{"compound": "amorphous In-Ga-Zn oxide (In:Ga:Zn = 4:1:1)", "system": "O vacancy holding one H (charge 0; as H on metal; the missing O was bonded to 3 In; nearest metals In at 1.9 Å, In at 2.3 Å, In at 2.8 Å, In at 3.1 Å and Ga at 3.1 Å)", "method": "LAK on r2SCAN geometries", "remark": "not checked against measurements; a learned potential made the glass; the structure isn't a minimum in HSE06; this form is never the stable one in HSE06", "In, Ga and H hyperfine-induced ESR width (SD of the full spectrum about its centre) [mT]": 209.6, "standard deviation of the complete electron paramagnetic resonance line shape from hyperfine coupling to all indium, gallium and hydrogen nuclei but the single largest contributor [mT]": 45.3, "spin-density participation ratio normalised to a cell of about 170 atoms": 0.046}
{"compound": "hafnium oxide", "space_group": "No. 29", "system": "Sc atom occupying a Hf lattice site complexed with a Zr atom occupying a Hf lattice site, defect charge 0, electron spin 1/2, point symmetry ~C1", "method": "DD-PBE0 on HSE06 geometries", "remark": "the electron may be partly the host's own", "net spin magnetization summed over all Hf sites [electrons]": -0.03, "net spin magnetization summed over all O sites [electrons]": 1.04, "net spin magnetization summed over all Sc sites [electrons]": -0.01, "net spin magnetization summed over all Zr sites [electrons]": 0.00}
{"compound": "zircon-type hafnium silicate", "system": "vanadium atom occupying a Hf lattice site, charge 0, spin 1/2, about D2d symmetry, nucleus: Si with 4 O at 1.63 Å, 2.94 Å from the atom with the most spin, mean of 2 alike", "method": "DD-PBE0 on HSE06 geometries", "net spin within the atom's Voronoi cell [electrons]": 0.000}
{"compound": "Rh in place of one Ta atom in the top plane of the Ta(110) surface", "method": "r2SCAN+rVV10 on rescaled rev-vdW-DF2 geometries", "remark": "the same calculation in rev-vdW-DF2 missed its lab check on pure metals", "formation energy of substitutional Rh on the Ta site (referenced to the elemental solids) [eV]": -1.46, "segregation energy E_seg with respect to the same type of site at a depth of 4.6 Å (negative if this site is favoured) [eV]": -0.03}
{"compound": "amorphous 3:2:1 indium-gallium-zinc oxide", "system": "In atom (bonded to 5 O; to 6 O without the defect; 3.89 Å from the defect) at an O vacancy with one H 2.8 Å away (charge -1; as H on metal; the missing O was bonded to 4 In; the metals nearest to the vacant site are In at 1.7 Å, In at 2.0 Å, In at 2.2 Å, In at 2.4 Å and Ga at 3.4 Å)", "method": "LAK on r2SCAN geometries", "remark": "such values missed their lab check, which had only other elements; a learned potential made the glass; it may ionize in a larger cell; metals trap two of the electrons, and in HSE06 such forms are almost never as stable as charge +1", "indium-115 quadrupolar coupling C_Q [MHz]": 280}
{"compound": "amorphous La₂O₃ network", "system": "reaction La-O + H2O → La-OH + H-O of one molecule with one La-O bond, d(La–O) = 2.34 Å, chosen as typical, attacked LaO_7 site, leaving O coordinated by 4 La (96°, 102°, 102° to the bond), clean host, no molecule yet", "method": "r2SCAN+rVV10", "remark": "a learned potential made the glass", "Bader charge on La at the site of attack [e]": 2.07, "q_Bader(leaving O) [e]": -1.38}
{"compound": "reaction Ru(CH2CHCH2)2(cod)* → Ru(CH2CHCH2)(cod)* + CH2CHCH2* on Ru(0001) precovered with 10.1 H per nm²", "system": "1.59 nm² cell, cod: 1,5-cyclooctadiene", "method": "r2SCAN+rVV10//rev-vdW-DF2", "remark": "the same calculation in rev-vdW-DF2 missed its lab check on clean surfaces' barriers; the search may have missed a lower arrangement of the layer; any barrier to entering the layer is left out", "TS energy vs. gas-phase reactant [eV]": -0.93}
{"compound": "RuAl(110) with 9.0 F per nm² on its terrace", "system": "etch step *RuF4 + *F → RuF5(g) (the Ru is an adatom, and takes F from the terrace), 1.00 nm² supercell", "method": "r2SCAN+rVV10", "remark": "not checked against measurements; other bonds change too; r2SCAN+rVV10's magnetism here may be an artefact; the initial surface has a lower form; the open-shell product is less sure", "ΔE to the separated products [eV]": 5.26}
{"compound": "low quartz (silica)", "system": "Ga atom occupying a Si lattice site complexed with a Ga atom occupying a Si lattice site, charge -1, spin 1/2, about C1 symmetry, nucleus: Si with 4 O at 1.59 to 1.62 Å, 3.4 Å from the atom with the most spin", "method": "HSE06 hybrid DFT", "net spin within the atom's Voronoi cell [electrons]": 0.000}
{"compound": "Mo", "space_group": "Im-3m", "system": "N-N pair (interstitial N), 108-site supercell", "method": "RPBE on rescaled r2SCAN geometries", "remark": "not checked against measurements; the interaction reaches far, so further shells and periodic images may matter", "maximum binding energy among the configurations examined (attraction positive) [eV]": 0.294}
{"compound": "clean Rh(111)", "system": "ordered monolayer of the thiol C6H5F9S (R-SH → RS* + ½ H2, R = 1H,1H,2H,2H-perfluorohexyl), Γ = 2.3 molecules nm⁻², 1/cell", "method": "rev-vdW-DF2", "remark": "this kind of calculation missed its lab check; such tilts were far too large", "tilt angle of the tails relative to the surface normal [°]": 58}
{"compound": "phosphorus", "space_group": "No. 64", "system": "A17 type, a < c < b, [010] tensile loading with all other stress components relaxed", "method": "r2SCAN+rVV10", "[100] lateral strain at a longitudinal tensile strain of 1% [%]": 0.0, "[100] lateral strain at a longitudinal tensile strain of 2.5% [%]": -0.1, "[100] lateral strain at a longitudinal tensile strain of 5% [%]": -0.2}
{"compound": "clean InAs(001) beta2(2x4)", "system": "reaction InCH3(g) → InCH3* (adsorption of a growth species), 2.96 nm² supercell", "method": "HSE06-D3(BJ)//r2SCAN+rVV10", "remark": "not checked against measurements", "adsorption energy (negative values indicate binding) [eV]": -2.03}
{"compound": "P-doped ZnO (P63mc, 2.78% of Zn sites substituted, 1.2×10²¹ cm⁻³)", "system": "q = 0 dopants in a periodic supercell, undoped-host r2SCAN lattice parameters, site symmetry C_s, scalar-relativistic", "method": "r2SCAN meta-GGA", "remark": "the same calculation in HSE06 missed its lab check; another form is close in energy, and other methods may prefer it", "c-axis electron conductivity mass of the pristine host under equivalent rigid-band n-type doping [m_e]": 0.457, "optical effective mass perpendicular to the c axis (undoped host, rigid bands, same electron concentration) [m_e]": 0.477}
{"compound": "zinc-blende GaP", "space_group": "F-43m", "system": "Sn on P's site, net spin 1 μB at charge 0 and 0 μB at charge -1", "method": "DD-r2SCAN + one-dimensional multiphonon theory with HSE06 coupling", "remark": "from an extrapolated curve; other routes probably dominate; such values missed their lab check badly, and real capture can be far faster", "σ_p(T = 300 K) for direct multiphonon capture of a hole at a defect of charge -1 [cm²]": 2.2e-16}
{"compound": "β-gallium oxide", "system": "Ti atom occupying a Ga lattice site complexed with an O monovacancy, mean bond lengths 2.00 Å to the 6 O neighbours of the Ga site and 2.01 Å to the 4 Ga neighbours of the O site, net magnetization 1 μB at charge +2 and 0 μB at charge +1, metastable configuration of charge +1", "method": "DD-r2SCAN", "remark": "one charge is never the lowest (negative U); it has rearranged away from the named sites; the pair isn't bound at some charges; such values missed their lab check", "vertical defect-to-conduction-band transition energy, initial charge +1 [eV]": 3.55}
{"compound": "amorphous GaZnO_x (Ga/Zn = 1/1)", "system": "Ga atom (bonded to 4 O; 3.78 Å from the defect) at an O vacancy (charge 0; the missing O was bonded to 1 Ga and 3 Zn; nearest metals Zn at 1.5 Å, Zn at 1.6 Å, Zn at 1.9 Å, Ga at 1.9 Å and Zn at 3.7 Å)", "method": "HSE06 on r2SCAN geometries", "remark": "such values missed their lab check; a learned potential made the glass", "gallium-71 quadrupolar coupling C_Q [MHz]": -13.0}
{"compound": "molybdenum mononitride", "space_group": "No. 62", "system": "vacancy-assisted Ta migration, substituting for Mo, with an Mo vacancy partner, cell setting b < c < a", "method": "PBEsol on r2SCAN geometries", "remark": "not checked against measurements; the perfect host can distort, which makes this less sure", "solute–vacancy binding energy (positive = attractive) [eV]": 0.25}
{"compound": "gas-phase dissociation MnCp(CO)(CNMe) → MnCp(CNMe) + CO", "system": "CNMe: methyl isocyanide", "method": "r2SCAN-D4//ωB97X-D3(BJ)", "remark": "not checked against measurements; a ground state's spin is unsure", "bond strength (BDE, 0 K) [eV]": 1.50}
{"compound": "BiSbTe₃", "space_group": "No. 10", "system": "Pt atom occupying a Bi lattice site, ordered structure, atoms exchanged with the bulk elements", "method": "rev-vdW-DF2 with HSE06 band edges", "remark": "an unsure finite-size correction; not checked against measurements", "defect formation enthalpy with the Fermi energy at midgap [eV]": 0.71, "favoured charge state with the Fermi energy at the middle of the band gap [e]": 1}
{"compound": "amorphous In-Zn oxide (In:Zn = 1:1)", "system": "O atom (neighbours Zn at 1.95 Å (which has 4 O), In at 2.07 Å (5 O), In at 2.13 Å (5 O); 3.56 Å from the defect) at an O vacancy (charge 0; the missing O was bonded to 1 In and 3 Zn; nearest metals In at 1.5 Å, Zn at 1.9 Å, Zn at 2.2 Å, Zn at 2.9 Å and Zn at 3.3 Å)", "method": "HSE06 on r2SCAN geometries", "remark": "such values missed their lab check; a learned potential made the glass", "NQCC C_Q for ¹⁷O [MHz]": 5.47, "EFG asymmetry parameter η": 0.62}
{"compound": "loss of one I atom from adsorbed SiCl₂I to the surface, forming SiCl₂* and I*, on Si-terminated Mo₅Si₃(110)", "method": "harmonic transition-state theory on rev-vdW-DF2", "remark": "this method missed its lab check on barriers; the saddle is mainly another motion than the bond's breaking", "log10 of the forward rate constant in s⁻¹ at 200 °C": 10.9, "log10 of the forward rate constant in s⁻¹ at 300 °C": 11.2, "log10 of the forward rate constant in s⁻¹ at 400 °C": 11.4, "log10 of the site-normalized backward rate constant in s⁻¹ at unit coverages, 300 °C": 0.8}
{"compound": "Si(100)-(2×1), with one F on each dimer atom", "system": "surface F atom (bonded to Si of the adsorbate; 0.1 Å above the adsorbate-free surface's top heavy atom) beside reacted Si2H6 (split into H4Si (with no bond to the surface) and FH2Si (with F from the slab, on Si)), coverage 0.85 per nm²", "method": "HSE06 ΔSCF on r2SCAN+rVV10 geometries", "remark": "its lab check passed, but had no case like this; other products may be lower", "F 1s BE (vs. E_vac of the adsorbate-free surface, one-point calibration to experiment) [eV]": 691.88}
{"compound": "amorphous 3:1:1 indium-gallium-zinc oxide", "system": "O atom (bonded to 1 In, 1 Ga and 2 Zn; 2.54 Å from the defect) at an O vacancy with one H 3.9 Å away (charge +1; as H on metal; the missing O was bonded to 1 In and 3 Zn; the metals nearest to the vacant site are Zn at 2.0 Å, Zn at 2.1 Å, Zn at 2.4 Å, In at 2.5 Å and In at 3.0 Å)", "method": "LAK on r2SCAN geometries", "remark": "such values missed their lab check; a learned potential made the glass", "NQCC C_Q for ¹⁷O [MHz]": -2.89}